Simulation summary

Task: estimate the r2SCAN+rVV10 result for the band of the bend of SiH bonded to two Ge and Si (the lower in wavenumber of 2 such; one mode per cell) at the reacting site after the step SiH2* → SiH* + H* (bridging neighbouring atoms of two dimers in one row (Ge and Ge)) on otherwise clean Si(001)-2×1 (2.4 nm² cell) (remark: not checked against measurements; the product may have lower forms).
Answer: IR intensity per cell with the field normal to the surface 0.0 km/mol

Task: estimate the r2SCAN+rVV10 result for the band of the O-H stretch of weakly hydrogen-bonded OH bonded to Si (the lower in wavenumber of 2 such; 2 modes per cell) at the reacting site after the step O-SiMe3* + AlCl3 → O-AlCl2* + SiMe3Cl (earlier: SiMe3(NMe2) binds at O-H and loses NMe2 as HNMe2) on (101) surface of α-cristobalite SiO₂ with 4.9 Q³ silanols/nm² (1.6 nm² surface cell) (remark: not checked against measurements; the product may have lower forms).
Answer: IR intensity per cell with the field normal to the surface 140 km/mol

Q: What does DFT-PBEsol give for the band of the scissor of NH2 bonded to Si (5 modes per cell) at the reacting site before the step N-H* + Hf(NEtMe)4 → N-Hf(NEtMe)3* + HNEtMe on β-Si₃N₄(0001) with 6.0 NH₂/nm² and 6.0 NH/nm² (1.5 nm² surface cell) (remark: not checked against measurements; rough, from few k-points)?
A: The absolute IR intensity A per cell (E ∥ surface, both directions summed) is 42 km/mol.